Computed values

SCAN gives Ni4SiGe3 [Pm, No. 6] (ε_biax = -2.4% in the (100) plane, all other strains zero) a near-Fermi-level density of states (DOS, window half-width ≈ 0.2 eV) of 0.242 states/eV per atom.
PBE0@PBE predicts that Mg2SSe [P-4m2] (+1% uniaxial strain along [110], other dimensions held) has a calculated lowest direct bandgap of 4.445 eV.
optB88-vdW gives MgZnCo2F10 [C2, No. 5] a magnetization M of 0.57 Bohr magnetons per atom.
MACE-MPA-0 (machine-learned potential) predicts that Fe2Co4InAl [R-3m, No. 166] (remark: without LO-TO splitting) has a highest-frequency Γ mode without LO–TO splitting of 345 cm⁻¹.